| Compound | Case | Method | Remark | Electric quadrupole interaction constant C_Q(⁶⁷Zn) [MHz] |
|---|---|---|---|---|
| amorphous InGaZnO4 | Zn atom (bonded to 4 O; 3.75 Å from the defect) at an O vacancy holding one H (charge +1; as H on metal; the missing O was bonded to 1 In, 1 Ga and 1 Zn; nearest metals In at 1.9 Å, Ga at 2.3 Å, Zn at 2.4 Å, In at 2.8 Å and In at 3.4 Å) | LAK on r²SCAN geometries | such values missed their lab check; a learned potential made the glass | 18.8 |